## amorphous oxide with a metal composition of In:Ga:Zn = 5:1:6, O atom (bonded to 4 Zn; 2.63 Å from the defect) at an O vacancy holding one H (charge +1; as H on metal; the missing O was bonded to 2 In and 2 Zn; nearest metals Zn at 1.7 Å, In at 2.0 Å, In at 2.6 Å, Zn at 2.8 Å and Zn at 3.0 Å)
DFT-r2SCAN results
remark: not checked against measurements; a learned potential made the glass; without the cell's charged background, about 0.2 eV higher per unit of positive charge; with the core hole its sign may differ
initial-state O 1s core-level shift (CLS) from the mean O binding energy in the defect-free film: 0.47 eV
O 1s binding energy shift in the initial-state approximation, relative to the same atom without the defect: 0.44 eV

## monoclinic HfO2, Sn-on-Hf substitution neighboring a La-on-Hf substitution (SnHf–LaHf), charge 0, spin 1/2, about C1 symmetry, nucleus: Sn with 6 O at 2.00 to 2.13 Å, part of the defect, 2.79 Å from the atom with the most spin
DFT-HSE06 results
remark: the isotropic part lacks core polarization
smallest-magnitude ¹¹⁹Sn A-tensor principal component: 71.3 MHz
intermediate-magnitude principal value of the ¹¹⁹Sn hyperfine tensor: 73.5 MHz
largest-magnitude principal value of the ¹¹⁹Sn hyperfine tensor: 84.5 MHz

## (101) face of alpha-cristobalite SiO2 carrying 4.9 hydroxyls per square nanometre as single silanols, C atom (in a molecule with no bond to the surface; bonded to 3 H and C; one of 4 alike) of intact adsorbed Ni(acac)2, coverage 0.61 per nm²
r²SCAN ΔSCF on r²SCAN+rVV10 geometries results
remark: its lab check passed, but had no case like this
EB(C 1s) (adsorbate-free surface E_vac = 0, calibrated to one experimental line): 290.78 eV

## Mo substituting for Cu at the Σ5 (310)[001] symmetric tilt grain boundary in fcc Cu, one Mo atom per 0.20 nm² of boundary, pulled along its normal at 0 K with the lateral lattice held, 40-site bicrystal 3.6 Å across at its narrowest with boundaries 12 Å apart
DFT-r2SCAN results
remark: not checked against measurements; usually a few % past an instability
maximum normal stress in a first-principles tensile test: 21.3 GPa